{"compound": "MnCuAl2", "space_group": "P4/mmm", "method": "r2SCAN+DMFT at 600 K with a fixed double counting", "magnetic ions' share of the states at the poorer edge of the gap by DMFT, taken as 0 if there is no gap or a wide band sets it [%]": 0.00, "mean lasting moment of the Mn atoms by DMFT [μB]": 2.26}
{"compound": "δ′-Ti2N", "space_group": "I41/amd, No. 141", "method": "PBEsol+DMFT at 600 K", "magnetic ions' share of the states at the poorer edge of the gap by DMFT, taken as 0 if there is no gap or a wide band sets it [%]": 0.00}
{"compound": "hexagonal MnNiGa", "space_group": "P63/mmc", "method": "r2SCAN+DMFT at 600 K with a fixed double counting", "magnetic ions' share of the states at the poorer edge of the gap by DMFT, taken as 0 if there is no gap or a wide band sets it [%]": 0.00, "mean lasting moment of the Mn atoms by DMFT [μB]": 3.26}
{"compound": "orthorhombic CaTi2O4", "space_group": "Cmcm, No. 63", "method": "PBEsol+DMFT at 600 K with a fixed double counting", "magnetic ions' share of the states at the poorer edge of the gap by DMFT, taken as 0 if there is no gap or a wide band sets it [%]": 0.00}
{"compound": "Co3Pd", "space_group": "P63/mmc", "method": "PBEsol+DMFT at 600 K with a fixed double counting", "magnetic ions' share of the states at the poorer edge of the gap by DMFT, taken as 0 if there is no gap or a wide band sets it [%]": 0.00, "mean lasting moment of the Co atoms by DMFT [μB]": 1.10}
{"compound": "orthorhombic VNiSi", "space_group": "Pnma, No. 62", "method": "PBEsol+DMFT at 600 K with a fixed double counting", "magnetic ions' share of the states at the poorer edge of the gap by DMFT, taken as 0 if there is no gap or a wide band sets it [%]": 0.00}
{"compound": "tetragonal MnPd6Bi", "space_group": "P4/mmm, No. 123", "method": "r2SCAN+DMFT at 600 K with a fixed double counting", "magnetic ions' share of the states at the poorer edge of the gap by DMFT, taken as 0 if there is no gap or a wide band sets it [%]": 0.00, "mean lasting moment of the Mn atoms by DMFT [μB]": 4.21}
{"compound": "cubic Fe2CoAl", "space_group": "F-43m, No. 216", "system": "double counting: fixed, bands: r2scan, kelvin: 600", "method": "r2SCAN+DMFT at 600 K with a fixed double counting", "magnetic ions' share of the states at the poorer edge of the gap by DMFT, taken as 0 if there is no gap or a wide band sets it [%]": 0.00, "mean lasting moment of the Fe atoms by DMFT [μB]": 1.57}